Calculated properties

Calculations on neutral antisite Ge on the C sublattice (site 7 of 7) in C7GeSi6Sn2 in R3m (48-atom cell) with HSE06 yield a DOS within ~0.4 eV of E_F of 0.081 states/eV per atom.
With TASK, we obtain for Zr8Bi in I4/mmm a DOS within ~0.4 eV of E_F of 0.979 states/eV per atom.
Calculations on a Zr atom occupying a Sr lattice site in cubic FeO3Sr (25% Zr) with SCAN yield a DOS within ~0.4 eV of E_F of 0.195 states/eV per atom, an electron spin polarization in an energy window around E_F of 28.70 %, a net spin magnetic moment per cell of 17.96 μ_B and a largest local magnetic moment (spin contribution) of 3.787 μ_B.
With r²SCAN-L, we obtain for LaRuRhAs2 in I-4m2 a DOS within ~0.4 eV of E_F of 0.586 states/eV per atom.
Calculations on neutral antisite Pt on the Hf sublattice in Al3Hf3NiPt2 in P31m (27-atom cell) with r2SCAN yield a DOS within ~0.4 eV of E_F of 0.432 states/eV per atom.
Calculations on a Ge atom occupying an As lattice site (8-fold site) in As4Ti4Zr3 in Immm (8.33% Ge) with r²SCAN+D3(BJ)-ATM+SOC yield a DOS within ~0.4 eV of E_F of 0.626 states/eV per atom.
Calculations on Fe6Mn3Ni2Pd in P4mm with r²SCAN+rVV10 yield a DOS within ~0.4 eV of E_F of 0.637 states/eV per atom, an electron spin polarization in an energy window around E_F of -52.07 % and a largest local magnetic moment (spin contribution) of 3.664 μ_B.
Calculations on a Lu atom occupying an Y lattice site in LaPd9Y2 in P4/mmm (1 in 4) with HSE06 yield a DOS within ~0.4 eV of E_F of 0.233 states/eV per atom.